Calculated properties

Mg4VO5 (R-3m) / LDA+U, by the generalised Bloch theorem / real-space period of the spiral magnetic order using the generalised Bloch theorem: 9 Å
MnFe3In3GaO12 (P63/mmc) / LDA+U, by the generalised Bloch theorem / real-space period of the spiral magnetic order using the generalised Bloch theorem: 10 Å